DFT results

Formula, Space group, System, Functional, Largest ratio of power factor to scattering time at 300 K [×10¹⁰ W/(m K² s)], Largest ratio of power factor to scattering time at 600 K [×10¹⁰ W/(m K² s)], Largest ratio of power factor to scattering time at 900 K [×10¹⁰ W/(m K² s)]
P-Cu2WS4, -, CB electrons, HSE06+SOC, 8.6, 23, 35
ZnAu2(CN)8·8H2O, P-1, CB electrons, HSE06+SOC, 8.8, 13, 13